Simulation summary

YAlO3 (space group Pnma) by HSE06 hybrid DFT → calculated band gap Eg 7.44 eV
ZnRhHf (space group Cmcm) by r2SCAN meta-GGA → magnetic moment 0.00 Bohr magnetons per atom
GaCoGe (space group Pnma) by r2SCAN meta-GGA → incompressibility 126 GPa
Ni4Cs7F15 (space group P21/c) by r2SCAN+U → volume 18.9 Å³/atom
NiSrNaH6 (space group F-43m) by r2SCAN meta-GGA → modulus of elasticity in shear 25 GPa, Young's modulus 62 GPa
chalcopyrite ZnSnAs2 (space group I-42d) by HSE06 hybrid DFT → calculated band gap Eg 0.70 eV [measured: band gap 0.67 eV]
OsPS (space group P21/c), (100) surface by r2SCAN+rVV10 → surface energy 1.58 J m⁻²
vanadyl selenite (space group P21/c) by HSE06 hybrid DFT → calculated smallest direct gap 3.50 eV
IrCuB (space group Fdd2) by r2SCAN meta-GGA → modulus of elasticity in shear 72 GPa, Young's modulus 193 GPa
IrSrBa2 (space group Immm) by r2SCAN meta-GGA → incompressibility 14 GPa
Li2AgP (space group P63/mmc) by r2SCAN meta-GGA → E_f -0.55 eV per atom
dimolybdenum carbide (space group P-31m) by r2SCAN meta-GGA → volume 12.4 Å³/atom